DFT results

TlAsTe2 [R3m], (11-20) surface plane, 6.2 Å thick film
functional: BEEF-vdW
computed band gap E_g: 0.71 eV
experiment: bulk TlAsTe2 (amorphous): optical gap 0.62 eV (300 K)

K2AuAgO4 [Amm2], (010) surface plane, 8.6 Å thick film
functional: r2SCAN+D3(BJ)-ATM
computed band gap E_g: 0.64 eV

MoPd5Ag2 [I4/mmm]
functional: DFT-HSE06
computed band gap E_g: 0.00 eV

Y5Sc3C2N2S4 [Cm]
functional: HISS
computed band gap E_g: 0.00 eV

CrCo3 [Pm-3m], (111) surface plane, 6.0 Å thick film
functional: DFT-r2SCAN
remark: doubtful
computed band gap E_g: 0.00 eV

SrHgO2, (11-20) film, about 12 Å thick, with Zn for the outermost Hg
functional: DFT-r2SCAN
computed band gap E_g: 2.72 eV

Ga2O3 [Pbcn], (100) surface plane, 14.7 Å thick film
functional: DFT-HSE06
computed band gap E_g: 4.07 eV
experiment: bulk Ga2O3 (β, C2/m): optical gap 4.7 eV (single crystal, (100) face, UV transmission)

Mg3RhCu2 [P-3m1]
functional: r2SCAN+D3(BJ)-ATM
computed band gap E_g: 0.00 eV